r²SCAN run on tetragonal ZnZr₇ (space group P4/mmm) finished: DOS(EF) = 1.10 per eV per atom
r²SCAN run on YbNiIr (space group Imma) finished: volume per atom = 16.1 Å³/atom